Computed values

LiMgHgSb [F-43m]
functional: DFT (PBEsol)
remark: doubtful: the gap is so narrow that the bands may be inverted
electron effective mass m*: 0.13 mₑ

AuInS2 [Pmn21]
functional: DFT (PBEsol)
formation energy: -0.26 eV atom⁻¹

Zn3InSnSe2 [R-3m]
functional: DFT (PBEsol)
remark: without LO-TO splitting
top zone-centre optical mode: 182 cm^-1

MoNi3 [P63/mmc]
functional: r2SCAN meta-GGA
density ρ: 9.750 g cm⁻³
average nearest-neighbor distance: 2.512 Å
unit-cell parameter a: 5.030 Å
c lattice constant: 4.229 Å
min. NN distance for Mo: 2.515 Å